rearranged configuration of clean monoclinic ZrO$_2$(001) after F-for-O substitution (5.6 O nm⁻², 2 F per O), removal of one surface atom as ZrF4(g), 1.07 nm² slab cell; RPBE//r²SCAN+rVV10 (remark: not checked against measurements; an upper bound); energy of removal at the most favourable site found, using surface ligands where any are needed: 1.81 eV
(100) surface of Si$_{0.5}$Ge$_{0.5}$, reconstructed p(2×2) with buckled dimers and initially bare, after adsorbing 6.5 HF per square nanometre, removal of one surface atom as GeH(g), 1.23 nm² slab cell; rev-vdW-DF2//r²SCAN+rVV10 (remark: not checked against measurements; a rebuilt layer, which a real surface needn't reach; an upper bound; one random arrangement of the alloy); energy of removal at the most favourable site found, using surface ligands where any are needed: 4.51 eV
Br-covered 4H-SiC(11$\bar{2}$0) (bare starting surface, 3.7 Br nm⁻²), removal of one surface atom as SiBr(g), 1.07 nm² slab cell; r²SCAN+rVV10 (remark: not checked against measurements; an upper bound); energy of removal at the most favourable site found, using surface ligands where any are needed: 5.53 eV
initially bare GaAs(110), after adsorbing 5.9 H per nm², removal of one surface atom as AsH3(g), 1.35 nm² cell; HSE06//r²SCAN+rVV10 (remark: not checked against measurements; an upper bound); energy of removal at the most favourable site found, using surface ligands where any are needed: 2.48 eV
diamond(100)-(2×1), with one H on each dimer atom, after replacing 15.8 H per nm² by Br, removal of one surface atom as CBr4(g), 1.01 nm² slab cell; rev-vdW-DF2//r²SCAN+rVV10 (remark: not checked against measurements; a rebuilt layer, which a real surface needn't reach; an upper bound); energy of removal at the most favourable site found, using surface ligands where any are needed: 2.63 eV
GaN(0001) with a 3/4 ratio of F to top-layer Ga, after replacement of 5.7 N per nm² with 3 F per N, removal of one surface atom as GaF3(g), 1.05 nm² slab cell; rev-vdW-DF2//r²SCAN+rVV10 (remark: not checked against measurements; a rebuilt layer, which a real surface needn't reach; an upper bound; the polar slab has an unscreened field); energy of removal at the most favourable site found, using surface ligands where any are needed: 1.51 eV
fluorinated monoclinic HfO2(001), with 7.6 bridging F per nm², after adsorbing 7.6 HF per nm², removal of one surface atom as H2O(g), 1.05 nm² cell; HSE06//r²SCAN+rVV10 (remark: not checked against measurements; a rebuilt layer, which a real surface needn't reach; an upper bound; the starting surface has a lower form); energy of removal at the most favourable site found, using surface ligands where any are needed: 0.72 eV
partially Cl-substituted Ge(100)-(2×1):H (one H per dimer atom, 4.7 H nm⁻² exchanged for Cl), removal of one surface atom as GeCl(g), 1.28 nm² slab cell; HSE06//r²SCAN+rVV10 (remark: not checked against measurements; an upper bound); energy of removal at the most favourable site found, using surface ligands where any are needed: 4.55 eV
initially bare Au(111), after adsorbing 10.3 Cl per nm², removal of one surface atom as AuCl(g), 0.87 nm² cell; rev-vdW-DF2//r²SCAN+rVV10 (remark: not checked against measurements; a rebuilt layer, which a real surface needn't reach; an upper bound); energy of removal at the most favourable site found, using surface ligands where any are needed: 2.58 eV
SrO-terminated (001) surface of tetragonal SrTiO$_3$, bare before adsorbing 7.4 HBr per nm², removal of one surface atom as SrBr2(g), 1.21 nm² slab cell; r²SCAN+rVV10 (remark: not checked against measurements; a rebuilt layer, which a real surface needn't reach; an upper bound); energy of removal at the most favourable site found, using surface ligands where any are needed: 3.53 eV
NbN(100), bare before modification, with each of 7.7 N per nm² replaced by 3 F, removal of one surface atom as NF3(g), 0.78 nm² slab cell; RPBE//r²SCAN+rVV10 (remark: not checked against measurements; a rebuilt layer, which a real surface needn't reach; an upper bound; r2SCAN+rVV10's magnetism here may be an artefact; the slab may be too thin); energy of removal at the most favourable site found, using surface ligands where any are needed: 11.90 eV
reconstructed clean C54-TiSi$_2$(001) after adsorption of 7.7 I per nm², removal of one surface atom as TiI4(g), 1.57 nm² slab cell; r²SCAN+rVV10 (remark: not checked against measurements; a rebuilt layer, which a real surface needn't reach; an upper bound); energy of removal at the most favourable site found, using surface ligands where any are needed: 1.37 eV
AlN(0001) (0.75 ML OH and 0.25 ML H$_2$O filling the Al top sites) + 1.0 HCl adsorbed per nm², removal of one surface atom as NH3(g), 1.00 nm² slab cell; r²SCAN+rVV10 (remark: not checked against measurements; a rebuilt layer, which a real surface needn't reach; an upper bound; the polar slab has an unscreened field; the starting surface has a lower form); energy of removal at the most favourable site found, using surface ligands where any are needed: 1.08 eV
initially bare In0.5Ga0.5As(110), after adsorbing 11.0 Cl per nm², removal of one surface atom as InCl3(g), 1.46 nm² cell; HSE06//r²SCAN+rVV10 (remark: not checked against measurements; a rebuilt layer, which a real surface needn't reach; an upper bound; the alloy is an ordered stand-in); energy of removal at the most favourable site found, using surface ligands where any are needed: 0.61 eV
initially bare InP(110), after adsorbing 20.4 F per nm², removal of one surface atom as InF(g), 1.47 nm² cell; RPBE//r²SCAN+rVV10 (remark: not checked against measurements; a rebuilt layer, which a real surface needn't reach; an upper bound); energy of removal at the most favourable site found, using surface ligands where any are needed: 2.51 eV
palladium (111) surface, bare before adsorption, with 1.3 × 10¹⁴ F atoms/cm² adsorbed, removal of one surface atom as Pd(g), 0.79 nm² slab cell; RPBE//r²SCAN+rVV10 (remark: not checked against measurements; an upper bound; its electronic state is in doubt; r2SCAN+rVV10's magnetism here may be an artefact); energy of removal at the most favourable site found, using surface ligands where any are needed: 3.49 eV
originally adsorbate-free Si(111) in the (2×2) adatom/rest-atom reconstruction, with 1.3 Br nm⁻² added by adsorption, removal of one surface atom as SiBr2(g), 1.53 nm² slab cell; RPBE//r²SCAN+rVV10 (remark: not checked against measurements; an upper bound); energy of removal at the most favourable site found, using surface ligands where any are needed: 3.47 eV
initially bare Ir(100), after adsorbing 0.9 S per nm², removal of one surface atom as Ir(g), 1.18 nm² cell; rev-vdW-DF2//r²SCAN+rVV10 (remark: not checked against measurements; an upper bound); energy of removal at the most favourable site found, using surface ligands where any are needed: 8.42 eV
Br-covered ZrN(100) at a coverage of 1.2 Br atoms/nm², starting from the clean surface, removal of one surface atom as ZrBr(g), 0.84 nm² slab cell; RPBE//r²SCAN+rVV10 (remark: not checked against measurements; an upper bound); energy of removal at the most favourable site found, using surface ligands where any are needed: 7.71 eV
HBr/a-Al$_2$O$_3$ (coverage 9.9 nm⁻², clean starting surface), removal of one surface atom as H2O(g), 1.11 nm² slab cell; rev-vdW-DF2//r²SCAN+rVV10 (remark: not checked against measurements; a rebuilt layer, which a real surface needn't reach; an upper bound; one patch of a glass that a learned potential made); energy of removal at the most favourable site found, using surface ligands where any are needed: 1.52 eV
initially clean anatase TiO$_2$(001) after adsorption of 10.9 HBr/nm², removal of one surface atom as TiBr4(g), 1.28 nm² slab cell; rev-vdW-DF2//r²SCAN+rVV10 (remark: not checked against measurements; a lower structure may exist; a rebuilt layer, which a real surface needn't reach; an upper bound; the starting surface has a lower form); energy of removal at the most favourable site found, using surface ligands where any are needed: 0.95 eV
structurally rearranged OH-functionalized amorphous Ta$_2$O$_5$ that has adsorbed 3.1 HCl molecules per square nanometer, removal of one surface atom as H2O(g), 1.27 nm² slab cell; r²SCAN+rVV10 (remark: not checked against measurements; an upper bound; one patch of a glass that a learned potential made; the starting surface has a lower form); energy of removal at the most favourable site found, using surface ligands where any are needed: 0.83 eV
rhodium (111) surface, bare before adsorption, with 8.0 × 10¹⁴ F atoms/cm² adsorbed, removal of one surface atom as RhF(g), 0.75 nm² slab cell; r²SCAN+rVV10 (remark: not checked against measurements; an upper bound; r2SCAN+rVV10's magnetism here may be an artefact); energy of removal at the most favourable site found, using surface ligands where any are needed: 5.81 eV
niobium (110) surface, bare before adsorption, with 3.3 × 10¹⁴ F atoms/cm² adsorbed, removal of one surface atom as Nb(g), 0.92 nm² slab cell; rev-vdW-DF2//r²SCAN+rVV10 (remark: not checked against measurements; an upper bound); energy of removal at the most favourable site found, using surface ligands where any are needed: 8.60 eV